DFT results

Crystal; Symmetry; System; Theory; Remark; Result
HfSn; P2_13, #198; r2SCAN-optimized geometry; r2SCAN+SOC; the lattice has imaginary phonons at 295 K in one or more functionals; resistivity–mean free path product, constant-λ approximation 16.4 ×10⁻¹⁶ Ω m²
(11-20)-plane 180° domain wall of wz-Al0.833Sc0.083Y0.083N; -; armchair inversion domain boundary, single random configuration of 240 sites; r2SCAN+rVV10; -; "average length of the bonds formed by Al within a ferroelectric domain 1.907 Å; average length of the bonds formed by Sc within a ferroelectric domain 2.063 Å; average length of the bonds formed by Y within a ferroelectric domain 2.218 Å; average length of the bonds formed by Al at the domain boundary 1.901 Å; average length of the bonds formed by Sc at the domain boundary 2.053 Å; average length of the bonds formed by Y at the domain boundary 2.258 Å"
rearranged OH-terminated amorphous Al2O3 with 5.4 OH/nm² replaced by F; -; removal of one surface atom as AlF3(g), surface unit cell of 1.11 nm²; rev-vdW-DF2//r2SCAN+rVV10; "not checked against measurements; a rebuilt layer, which a real surface needn't reach; an upper bound; one patch of a glass that a learned potential made"; lowest removal energy found among the sites, with any ligands supplied by the surface 3.37 eV
gaseous Ta(OH)3; -; name: trihydroxotantalum; ωB97M-V without VV10//ωB97X-D3(BJ); not checked against measurements; isotropic static electronic polarizability 10.4 Å3
non-crystalline SiO2 with 4.1 surface OH groups per square nanometer; -; "reaction Ru(PhEt)(Et-chd) → Ru(PhEt)* + Et-chd (Ru(PhEt)(Et-chd) = (1-ethyl-1,4-cyclohexadiene)(ethylbenzene)ruthenium) at a full inhibitor layer of butylphosphonic acid (bound by BuPO3H2 + OH* → PC4H10O3* + H2O; 3.4 per nm²), 1.45 nm² periodic slab, gas held at 10 Pa"; transition-state theory on HSE06-D3(BJ)//r2SCAN+rVV10; "not checked against measurements; from a constrained structure, not a true saddle; one patch of a glass that a learned potential made; the constraint may raise the top; the slab has a lower form; the true top may be higher; with estimated vibrations"; log10 of the first-order rate constant for reaction of the adsorbed species, in s⁻¹, at 250 °C -28.4
amorphous InGaZnO4; -; "In atom (neighbours O at 2.09, 2.12, 2.21, 2.22, 2.24 and 2.25 Å; nearest metal Zn at 2.97 Å; 6.19 Å from the defect) at an O vacancy (charge +1; the missing O was bonded to 2 Ga and 1 Zn; nearest metals Ga at 2.3 Å, Zn at 2.7 Å, Ga at 3.2 Å, Ga at 3.3 Å and Zn at 3.5 Å)"; LAK on r2SCAN geometries; "a learned potential made the glass; this form is never the stable one in HSE06"; "Ns↑ − Ns↓ in the atom's PAW sphere 0.001 electrons; atomic p spin population (PAW sphere) 0.000 electrons; d contribution to the atomic spin moment inside the PAW sphere 0.000 electrons"
Si; -; C–Ga complex (C_i–Ga_Si), spin magnetic moments of 1 and 0 μB in charge states 0 and -1, respectively, metastable in charge state -1; HSE06; such energies were too low in their lab check; "vertical photoionization energy for electron emission from charge state -1 0.18 eV; vertical transition energy for radiative hole capture, initial charge state -1 0.96 eV; vertical absorption energy for exciting a valence band electron to the defect at charge 0 1.12 eV"
gas-phase dissociative electron attachment e⁻ + SiH2(OiPr) → SiH2⁻ + OiPr; -; -; ωB97M-V//ωB97X-D3(BJ); not checked against measurements; thermodynamic threshold energy at 0 K 2.66 eV
1T-HfS2; P-3m1; Zn on Hf's site, in the growth that favours it most, with chemical potentials relative to the elements of -1.79 eV for Zn and -5.1 eV for Hf; r2SCAN+rVV10 with HSE06 band edges; not checked against measurements; "E_f(q = 0, EF = E_VBM) 2.63 eV; E_f(q = -2, EF = E_VBM) 3.60 eV; defect formation energy at mid-gap 1.74 eV"
Zr; P6_3/mmc, #194; W impurity; r2SCAN; this method missed its lab check on differences between solutes; equilibrium activation energy for diffusion by the vacancy mechanism, relative to its most stable site 2.98 eV
rutile SnO2; -; Fe replacing Sn (Fe_Sn), charge 0, spin 2, about D2h symmetry, nucleus: Sn with 6 O at 2.05 to 2.12 Å, 3.7 Å from the atom with the most spin, mean of 4 alike; r2SCAN on HSE06 geometries; the isotropic part lacks core polarization; "isotropic component of the tin-119 hyperfine tensor -21.1 MHz; anisotropic part (A∥ − a)/2 of the ¹¹⁹Sn hyperfine interaction -0.87 MHz"
substrate-free 1L 2H-MoSe2 with one Ni adatom; -; -; rev-vdW-DF2; such values missed their lab check; "charge-state transition level (+/0) referenced to the VBM -0.25 eV; charge-state transition level (+/0) under the CBM 1.74 eV; vacuum-aligned ε(+1/0) -5.78 eV"